Calculated properties

| formula | space group | system | functional | result |
|---|---|---|---|---|
| K3ScCl6 | R-3 | neutral Sc-on-K antisite (site 1 of 2), 30-atom cell | PBEsol | computed maximum gap around the Fermi energy 3.835 eV; computed highest occupied to lowest unoccupied eigenvalue gap 0.000 eV |
| Au₂Ag₅Zn₄ | C2/m | - | r2SCAN | electronic DOS in a window of about ±0.4 eV centered on the Fermi energy 0.224 states/eV per atom |
| Hf₃Co | Pm-3n | - | MACE-MPA-0 (machine-learned potential) | average volume per atom 19.2 Å³ per atom |
| WRhPt₁₄ | P4/mmm | neutral tungsten on the platinum site (site 4 of 5), 32-atom cell | r2SCAN | electronic DOS in a window of about ±0.4 eV centered on the Fermi energy 0.981 states/eV per atom |
| Ca₄PbTe₅ (100) | I4/mmm | 9.0 Å film | LDA | valence band maximum below the vacuum level 4.77 eV |
| HfTi₄MoN₆ (100) | C2/m | 13.6 Å film | OFR2 | WF 3.43 eV |
| Ti₂V₅W₅ | P3m1 | hafnium replacing vanadium (next to 2 Ti, 3 V and 9 W), 1 in 15 | WC | electronic DOS in a window of about ±0.4 eV centered on the Fermi energy 1.197 states/eV per atom |
| Nb4Mn5Al | P4/mmm | neutral Mn vacancy (next to 6 Mn and 8 Nb), 40-atom cell | PBEsol | electronic DOS in a window of about ±0.4 eV centered on the Fermi energy 0.846 states/eV per atom; spin polarization near the Fermi level -22.25 %; highest spin magnetic moment among all atomic sites 1.364 Bohr magnetons |